First-principles data

At the PBEsol on rescaled r2SCAN geometries level, helium trapped by the silicon vacancy in orthorhombic zirconium disilicide [Cmcm, orthorhombic] (lowest-energy Si site, He coordinated by 4 Zr and 6 Si) (remark: not checked against measurements) shows a binding energy of interstitial He to the vacancy (positive if they attract, without zero-point energy) of 1.73 eV and a binding energy of interstitial He to the vacancy (positive if they attract, with zero-point energy from r2SCAN) of 1.79 eV.
At the rev-vdW-DF2 level, Ru_Ti in TiSi(210) (Si/Ti-terminated, site depth 0.4 Å) (unit-cell axes b < c < a) (remark: this method missed its lab check on pure metals) shows a substitution energy (Ru taken from solid Ru, Ti returned to solid Ti) of 0.34 eV and a segregation energy (from the like site 5.1 Å deep, negative if this site is favored) of -1.03 eV.
At the r²SCAN level, an O atom (bonded to 1 In and 2 Ga; 3.35 Å from the defect) at an O vacancy with one H 2.7 Å away (charge -1; as H on metal; the missing O was bonded to 2 In and 1 Zn; the metals nearest to the vacant site are Zn at 1.7 Å, In at 1.7 Å, In at 2.3 Å, Zn at 3.2 Å and In at 3.3 Å) in underdense amorphous InGaZnO4 of density 5.53 g/cm³ (remark: such values missed their lab check; a learned potential made the glass; metals trap two of the electrons, and in HSE06 such forms are almost never as stable as charge +1) shows a quadrupole coupling C_Q of ¹⁷O of 3.81 MHz and a field-gradient asymmetry η of 0.23.
At the r2SCAN+rVV10 level, polar o-ZrO2 with 6.25% of the cations replaced by Er and 1.56% of the O sites left vacant as compensation (Zr30Er2O63 SQS supercell, one configuration, matched to the polar phase's (001) plane at -2% biaxial strain, own lowest-energy orientation) shows a volume per cation site of 34.11 Å³ and a mean in-plane stress (positive if tensile) of -1.2 GPa.